Calculated properties

When the rhombohedral Sb2Te3 (0001)/rhombohedral KBrO3 (11-20) heterojunction is calculated with r²SCAN+rVV10 with HSE06 band edges, the valence band offset of Sb2Te3 with respect to KBrO3 is 2.41 eV and the conduction band offset of Sb2Te3 with respect to KBrO3 is -2.17 eV.
We ran r²SCAN+rVV10 with HSE06 band edges on the trigonal HfS2 (0001)/rhombohedral SbI3 (0001) heterojunction and found that its valence band offset of HfS2 with respect to SbI3 is -0.640 eV and its conduction band offset of HfS2 with respect to SbI3 is -0.983 eV.